{"compound": "amorphous In-Ga-O with In:Ga = 2:1", "system": "Ga atom (neighbours O at 1.87, 1.88, 1.90, 2.02 and 2.03 Å; nearest metal In at 3.27 Å), melt-quench model no. 5, without defects", "method": "LAK ΔSCF on r²SCAN geometries", "remark": "not checked against measurements; a learned potential made the glass", "gallium 2p core-level binding energy minus its mean value in the film without defects [eV]": 0.12}
{"compound": "tetragonal SrTiO3", "space_group": "No. 140", "system": "Ni_Ti defect, charge -2, spin 1, about C4h symmetry, nucleus: Ni with 6 O at 2.04 Å, part of the defect and with the most spin", "method": "HSE06 hybrid DFT", "remark": "transition-metal guests' couplings missed their lab check; much of the isotropic part may be the PAW potential's error; some of the distortion may be the host's own; the orbital term is left out, and may be large", "Fermi contact term for ⁶¹Ni [MHz]": 73.0}
{"compound": "gaseous ZrHF", "system": "name: fluorohydridozirconium", "method": "G0W0@ωB97X-D3(BJ)//ωB97X-D3(BJ)", "remark": "not checked against measurements", "negative of the energy of occupied level 1 relative to vacuum, counted from the highest, degenerate levels grouped [eV]": 7.1, "negative of the energy of occupied level 2 relative to vacuum, counted from the highest, degenerate levels grouped [eV]": 7.5, "negative of the energy of occupied level 3 relative to vacuum, counted from the highest, degenerate levels grouped [eV]": 10.4, "negative of the energy of occupied level 4 relative to vacuum, counted from the highest, degenerate levels grouped [eV]": 14.7, "negative of the energy of occupied level 5 relative to vacuum, counted from the highest, degenerate levels grouped [eV]": 15.1, "negative of the energy of occupied level 6 relative to vacuum, counted from the highest, degenerate levels grouped [eV]": 34.2}
{"compound": "wurtzite ZnO", "system": "V_Zn–Sc_Zn center, at the global minimum of its migration energy profile", "method": "r2SCAN meta-GGA", "remark": "a rival form or path lies close; not checked against measurements", "min eig(Pij), elastic dipole tensor, q = -1, EF − E_VBM = 0 (positive for expansion) [eV]": -5.7, "intermediate principal value of the elastic dipole tensor (positive = expansive) for charge state -1, Fermi level at the VBM [eV]": 2.6, "maximum eigenvalue of the elastic dipole tensor Pij for q = -1 and EF = E_VBM (positive = expansive) [eV]": 3.3}
{"compound": "monoclinic HfO2, space group P21/c, with Y on 12.5% and W on 6.25% of cation sites", "system": "stress-free, Hf26Y4W2O64 SQS supercell, one configuration", "method": "DFT (PBEsol)", "remark": "not checked against measurements", "mean electronic dielectric constant": 5.06}
{"compound": "rhombohedral Bi2Se3", "space_group": "R-3m", "system": "Mo on Bi's site", "method": "r²SCAN+rVV10 with HSE06 band edges", "remark": "a charge may not be stable; this method missed its lab check on levels", "ZPL energy for electron capture by the +1 charge state [eV]": 0.59, "reorganisation energy λ for electron capture by a centre of charge +1 [eV]": 0.19, "average phonon energy ⟨ħω⟩ for electron trapping at a defect of charge +1 [meV]": 18, "lower bound on the Huang–Rhys factor S for electron capture in charge state +1": 10.4, "classical barrier for electron capture by multiphonon emission at a center of charge +1 [eV]": 0.22, "emission FWHM at room temperature for electron capture in charge state +1 [eV]": 0.24}
{"compound": "TiN(001)/a-Al2O3/TiN(001) MIM structure with 5.2 added oxygen atoms per nm²", "system": "Al atom (bonded to 3 O at 1.75 to 1.86 Å and 1 N at 1.83 Å; bonded to the added N; 2.9 Å into the amorphous Al2O3 from the electrode's outer plane) at N on O's site (1.9 Å into the amorphous Al2O3 from the electrode's outer plane) in a stack", "method": "r²SCAN ΔSCF", "remark": "atoms' shifts narrowly missed their lab check; one small model of the interface; the stack has a lower, rebuilt form; the oxide's binding energies are probably too high", "Fermi-level-referenced Al 2p binding energy (calibrated with one measured line) [eV]": 73.58}
{"compound": "a shorted capacitor of wurtzite Al0.67Sc0.33N (0001) between Ti-ended TiN(111) electrodes", "system": "8 cation planes thick, ordered alloy with zigzag chains of the rarer cation, rock-salt TiN strained to fit the film, single domain, with Al in place of the metal of the electrode's first plane at its top interface", "method": "LDA on r²SCAN+rVV10 geometries", "remark": "not checked against measurements; the electrode is strained by up to 5.6%; an interface reacted; such voltages were far off in lab checks, mostly with the wrong sign", "built-in bias from the top-minus-bottom electron barrier difference at zero electric displacement [V]": -0.12}
{"compound": "CH2CCH + O → CHCCH + OH reaction with all species adsorbed on Rh(100)", "method": "r²SCAN+rVV10//rev-vdW-DF2", "remark": "the same calculation in rev-vdW-DF2 missed its lab check", "transition-state energy relative to the separately adsorbed reactants [eV]": 1.14}
{"compound": "ligand redistribution MoI4(g) + BCl3(g) → MoClI3(g) + BCl2I(g)", "method": "r²SCAN-D4//ωB97X-D3(BJ)", "remark": "not checked against measurements", "ΔHTS (T = 298 K, triplet, step 1/2, rel. to separated reactants) [kJ/mol]": 22.7}
{"compound": "GeO2 on Ge(001)", "system": "O atom (bonded to 2 Ge at 1.74 to 1.78 Å with an angle of 140°; 3.7 Å from the defect's centre; 1.8 Å into the amorphous GeO2 from the interface) at a Ge dangling bond (backed by three Ge) (charge 0; spin moment 1 μB; 0.8 Å into the Ge from the interface) in a stack", "method": "r²SCAN ΔSCF on HSE06 geometries", "remark": "atoms' shifts narrowly missed their lab check; one small model of the interface; the mean of any spin-split line", "core-level shift (CLS) of O 1s from its mean binding energy inside the pristine (defect-free) amorphous GeO2 [eV]": -0.66}
{"compound": "reaction Ir(CH2CHCHCH2)(Cp)* → Ir(CH2CHCHCH2)* + (Cp)* on Ir(211) precovered with 7.7 CO per nm²", "system": "surface cell area 1.82 nm²", "method": "rev-vdW-DF2", "remark": "the barrier may be too high, as the path starts above the reactants' lowest state; DFT didn't follow the whole path", "length of the breaking Ir-C bond in the transition state [Å]": 2.14, "magnitude of the imaginary frequency at the transition state in the rigid-slab approximation [cm^-1]": 68, "total net Bader charge of the adsorbed species in the TS geometry [e]": 0.16, "E_ZPE(TS) − E_ZPE(IS) [eV]": -0.15}
{"compound": "rutile GeO2", "space_group": "P42/mnm", "system": "Fe on Ge's site, charge 0, spin 1, about D2h symmetry, nucleus: Ge with 6 O at 1.87 to 1.91 Å, 2.86 Å from the atom with the most spin, mean of 2 alike", "method": "HSE06 hybrid DFT", "remark": "the isotropic part lacks core polarization", "isotropic hyperfine coupling A_iso of the ⁷³Ge nucleus [MHz]": 1.23, "⁷³Ge axial hyperfine parameter b (defined by A∥ = a + 2b) [MHz]": -0.11}
{"compound": "wurtzite AlN", "space_group": "P63mc", "system": "Be on Al's site next to Zr on Al's site, charge +1, spin 1/2, about C1 symmetry, nucleus: Be with 3 N at 1.68 to 1.72 Å, part of the defect, 2.61 Å from the atom with the most spin", "method": "HSE06 hybrid DFT", "isotropic ⁹Be HFCC a_iso [MHz]": 1.11, "axial hyperfine constant (A∥ − a_iso)/2 of the ⁹Be nucleus [MHz]": -0.57, "e²qQ/h (⁹Be) [MHz]": 2.02, "EFG asymmetry (Vxx − Vyy)/Vzz": 0.24, "net unpaired spin inside the atomic Voronoi polyhedron [electrons]": 0.007, "integrated s spin density inside the atomic PAW sphere [electrons]": -0.001}
{"compound": "a free-standing (101) film of 6 cation layers cut from anatase (I41/amd) TiO2", "system": "2×1 cell, bare, doped with 1 Zn for Ti and 1 O vacancy per 39 Å² cell, dopants in the outermost cation layer", "method": "one-shot HSE06 on r²SCAN+rVV10 orbitals and geometries", "remark": "not checked against measurements; one-shot gaps come out too wide in this compound; the k-mesh can miss a band edge", "depth of the conduction band minimum below the vacuum level of the face near the dopants [eV]": 4.07, "electron affinity of the far surface [eV]": 4.24, "calculated band-gap energy (counting any surface states) [eV]": 4.01}
{"compound": "BN", "space_group": "F-43m", "system": "interstitial Ti, neutral, 1e20 defects/cm³", "method": "PBEsol (partly with r²SCAN force constants) + T-matrix and Boltzmann transport", "remark": "the same calculation in r2SCAN missed its lab check; from a small supercell, whose images affect the defect strongly", "κL (300 K, boundary MFP 20 nm) [W m-1 K-1]": 48.0, "κL (300 K, boundary MFP 100 nm) [W m-1 K-1]": 97.8, "κL (300 K, boundary MFP 1000 nm) [W m-1 K-1]": 161}
{"compound": "the reaction Si3H8* + Cl* → SiH3SiH2SiH2* + HCl* on Si-terminated TaSi2(10-12) precovered with 7.9 Cl per nm²", "system": "1.53 nm² cell", "method": "harmonic transition-state theory on RPBE//rev-vdW-DF2", "remark": "the surface itself rearranges; the layer rearranges into a lower form than its reference; an adsorbed state may be short-lived; it may split as it lands; the layer has a lower arrangement that the search missed; the barrier may be too high, as the path starts above the reactants' lowest state; the layer rearranges into a higher form than its reference, and a lower one may exist; may include a further rebuilding of the surface; may be too fast, as any rise to the separated fragments isn't counted", "log10 k_fwd (s⁻¹ per site, unit coverages) at 200 °C": -16.5, "log10 k_fwd (s⁻¹ per site, unit coverages) at 300 °C": -11.6, "log10 k_fwd (s⁻¹ per site, unit coverages) at 400 °C": -8.2}
{"compound": "clean AlSb(110) surface", "system": "reaction PH3(g) → PH2* + H* (dissociative adsorption; PH2 goes to the Al atom and H to the Sb atom) at two bonded surface atoms (bare Al and bare Sb), 1.61 nm² surface cell", "method": "r²SCAN+rVV10", "Bader partial charge of the reacting antimony atom at the transition state [e]": -1.06, "Bader partial charge of the reacting aluminum atom at the transition state [e]": 1.88, "Bader partial charge of the reacting phosphorus atom at the transition state [e]": 0.60, "Bader partial charge of the reacting hydrogen atom at the transition state [e]": -0.41}
{"compound": "methanol adsorbed on clean GaSb(110)", "system": "adsorbed as the whole molecule, 0.63 per square nanometre", "method": "r²SCAN+rVV10", "surface deformation energy [eV]": 0.11, "adsorbate strain energy (distortion/interaction analysis) [eV]": 0.02, "adsorbate-surface interaction energy relative to the deformed fragments [eV]": -1.04, "dispersion component of the adsorption energy from the nonlocal correlation functional [eV]": -0.17, "zero-point vibrational energy difference upon adsorption [eV]": 0.05, "maximum harmonic frequency of the adsorbate [cm^-1]": 3503}
{"compound": "CCHCHCC* → CHCC* + CHC* on Cu(111)", "method": "optB88-vdW//rev-vdW-DF2", "remark": "not checked against measurements", "energy of reaction with all species adsorbed separately [eV]": 1.55}
{"compound": "tetragonal (P42/nmc) Hf0.5Zr0.5O2:Sr with Sr at a cation-site fraction of 3.12% and compensating V_O at an O-site fraction of 1.56%", "system": "in-plane lattice fixed to the polar phase's (111) plane at -1% biaxial strain, most stable orientation of this phase, one Zr16Hf15SrO63 special quasirandom structure", "method": "r²SCAN+rVV10", "remark": "the tetragonal cell is distorted, and is tetragonal only on average", "average bond length of Sr [Å]": 2.455, "effective coordination of Zr atoms": 6.5, "average bond length of Zr [Å]": 2.145}
{"compound": "oxygen vacancy near the a-SiO2/β-Ga2O3(-201) interface", "system": "1.2 Å into the β-Ga2O3 from interface 2, at a site bonded to 3 Ga + 1 Si", "method": "r2SCAN meta-GGA", "remark": "one site in one model; not converged with the cell's size; the same calculation in HSE06 missed its lab check", "effective electron correlation energy, U_eff, of the defect in charge state +1 [eV]": -0.83}
{"compound": "beta-Si3N4", "space_group": "P63/m", "system": "C on N's site next to Mg on Si's site, in its lowest form at each charge", "method": "r2SCAN meta-GGA", "remark": "the pair may not be bound; its two charges lie on unlike sites or axes; not checked against measurements", "(-/2-) thermodynamic transition level above the valence band edge [eV]": 1.88, "d(ET − EV)/dp, -1/-2 level [meV/GPa]": 23, "rate of change with pressure of EC − ET for the (-1/-2) level [meV/GPa]": -8}
{"compound": "initially bare cubic TaN(100), then modified (added O: 5.2 per nm²)", "system": "recoil ejection of N from the surface, N sitting 0.81 Å below the top atom, 3-fold coordinated to substrate Ta, one run after a 10.39 eV kick straight out along the normal, lateral cell area 0.77 nm², 0 K", "method": "r²SCAN molecular dynamics", "N restoring force (t = 57.82 fs) [eV/Å]": 0.34, "N restoring force (t = 73.14 fs) [eV/Å]": 0.13}